Calculated properties

We ran r2SCAN+rVV10 on SrCaAs2O7 (#5) and found that its volume is 15.0 Å³/atom.
We ran hybrid DFT (HSE06) on CaHfO3 (calcium hafnate) (#46) and found that its computed band gap is 5.83 eV.
When CaMg2Pd2 (#139) is calculated with r2SCAN, from the optical spectrum, the plasma energy of the free electrons is 5.69 eV.
We ran time-dependent r2SCAN on TiRu3B (#221) and found that its main peak of electron energy loss by TDDFT is 25.7 eV.
When NiPo2Cl (#166) is calculated with DFT (r2SCAN), the spin polarisation of the current, negative for the minority spin is 0.0 %.
When LiMgIn2 (#139) is calculated with DFT (r2SCAN), the width of the hyperbolic range of photon energy is 0.00 eV, the lightness L* is 86 and the least plasma energy over polarisations is 7.45 eV.
Measurements on NaOH (Cmcm) find a refractive index of 1.457 (orthorhombic, at 589 nm, least principal value). When α-sodium hydroxide is calculated with r2SCAN, of the electrons alone, at long wavelengths, the birefringence is 0.031 and the refractive index is 1.500.
When CuBe3BS5 (C2221) is calculated with hybrid DFT (HSE06), the computed band gap is 3.33 eV.
We ran DFT (r2SCAN) on KAg3O2 (#72) and found that its density is 6.03 g/cm³, its energy above competing phases is 16 meV/atom and its cohesive energy is 3.03 eV/atom.
We ran r2SCAN+rVV10 on LaZn3P3 (#194) and found that its net moment is 0.00 μB/atom.
When Zn(OH)F (zinc hydroxyfluoride) (#62) is calculated with hybrid DFT (HSE06), the computed least direct gap is 4.87 eV.
We ran DFT (r2SCAN) on CaCuSi (#194) (remark: the magnetic order is undecided) and found that its magnetisation is 0.04 T, its size of the spin polarisation at Fermi level is 46 % and its lead of parallel spins over the best other order is 3 meV per magnetic atom.